DFT results

crystal; space group; theory; theoretical electronic band gap [eV]
UAgP2; I4/mmm; HISS; 0.0